First-principles data

r2SCAN predicts that rhombohedral Co3IrSb4TeSe3 (R3) (remark: doubtful) has an electron effective mass of 0.53 m_0.
r2SCAN predicts that tetragonal Ba2YO3F (P4/nmm) has an electron effective mass of 0.69 m_0.
PBEsol predicts that monoclinic K3RbPd2O4 (Cm) (remark: doubtful) has an electron effective mass of 2.67 m_0.
vdW-DF3-opt1 gives CoIr3Sb4Te4 (R3) (remark: doubtful) an electron effective mass of 0.30 m_0.
PBEsol+D3(BJ) gives cubic Cs2HgPbCl6 (Fm-3m) an electron effective mass of 0.29 m_0.
r2SCAN predicts that hexagonal Al3PAs2 (P63mc) has an electron effective mass of 0.35 m_0.
HSE06 predicts that monoclinic GaAlSb2 (P21/m) (remark: doubtful) has an electron effective mass of 0.20 m_0.
HSE06 predicts that monoclinic YAgSe2 (P2/m) has an electron effective mass of 0.56 m_0.
r2SCAN predicts that monoclinic yttrium(III) selenide (C2/m) (remark: doubtful) has an electron effective mass of 0.41 m_0.
r2SCAN gives orthorhombic RbPSe3 (Immm) (remark: doubtful) an electron effective mass of 0.57 m_0.
LDA gives monoclinic Si2Se3S (P21) an electron effective mass of 0.54 m_0.
WC gives rhombohedral Ba2YSbO6 (R-3) an electron effective mass of 0.41 m_0.